First-principles data

Compound	Symmetry	Case	Theory	Lowest ω_opt(Γ) (< 0 if imaginary) [cm-1]
Mg5Ge3H	I4/mcm, tetragonal	-	PET-OMAD-S (machine-learned potential)	61.85
HfSTe	-	2D slab, biaxial in-plane strain ε = -1%	MACE-MPA-0 (machine-learned potential)	96.39
HfWSiC	Pmmm, orthorhombic	-	PET-OMAD-S (machine-learned potential)	-276.0
Ta3GeS4O	P-6m2	-	PET-OMat-S (machine-learned potential)	37.62